Simulation summary

Compound; Symmetry; System; Functional; Minimum ΔE_swap for one atom pair (MLIP energies and geometries, no DFT relaxation) [eV]; Energy above the parent crystal of the most favorable other chemical ordering, from a machine-learning interatomic potential in cells optimized by it and not by DFT (smallest cells, or any if clearly below the parent) [meV atom⁻¹]
HfMn3; P3m1; pair: Hf Mn; a learned potential; -0.10; 156
HfTaN; P4/nmm; pair: Hf Ta; a learned potential; 1.72; 234
Pt2Ga2Al; P-3m1; pair: Al Ga; a learned potential; 0.02; 8
Cu3VSe4; P-43m; pair: Cu V; a learned potential; 2.58; 112